non-crystalline SiO<sub>2</sub> with 4.1 surface OH groups per square nanometer, reaction OH* + imidazole → N2C3H3* + H2O, lateral cell area: 1.45 nm²
functional: ωB97M-V//r²SCAN+rVV10
remark: r2SCAN+rVV10 missed its lab check on barriers; one patch of a glass that a learned potential made; the reference surface relaxed to a lower form; the slab has a lower form
TS energy relative to separated reactants: 0.91 eV